Calculated properties

Within r2SCAN+SOC, Fe₄Pt₃Mn (space group Pmmm, no. 47) is found to have a net moment of 2.1 μB/atom.
Within PBEsol+SOC, TiCo (space group Pm3̄m, no. 221) (remark: doubtful) is found to have a net moment of 0.3 μB/atom.
KCeRu₂O₆ (space group P4/mmm, no. 123) was studied in LAK (remark: doubtful: the cells may be in different spin or electronic states, so their differences needn't come from the stated change), where its net moment equals 0.4 μB/atom.
Pt₃Ni₄Cu (space group I4/mmm, no. 139) (P = 10 GPa) was studied in HISS, where its net moment equals 0.5 μB/atom.
MgVI₄ (space group P2/m, no. 10) was studied in r2SCAN+D3(BJ)+SOC, where its net moment equals 0.5 μB/atom.
MoPO₅ (space group C2/c, no. 15) (P = 2 GPa) was studied in N12, where its net moment equals 0.1 μB/atom.
Within PBEsol+SOC, FeIrAs (space group P6̄2m, no. 189) is found to have a net moment of 0.7 μB/atom.
FeRu₅Si₄ (space group P4/mmm, no. 123) was studied in r2SCAN+rVV10 (remark: not the ground state), where its net moment equals 0.4 μB/atom.
Within mBJ, CrSiS₃ (space group R3̄, no. 148) (remark: not the ground state) is found to have a net moment of 0.6 μB/atom.
CoPd2 (space group C2/m) (spins ferromagnetic) was studied in PBEsol+SOC, where its net moment equals 0.9 μB/atom.
FeCoPt₂ (space group P4/mmm, no. 123) (cell parameters taken from MoCoPt₂) was studied in AM05+SOC, where its net moment equals 1.4 μB/atom.
Ta2CrMn3 (space group R-3m) (spins 120° order) was studied in AM05, where its net moment equals 0.0 μB/atom.